Calculated properties

DFT (PBEsol) gives potassium lithium tin telluride (K2Li2SnTe4) (Fmm2) a formation energy of -0.77 eV per atom.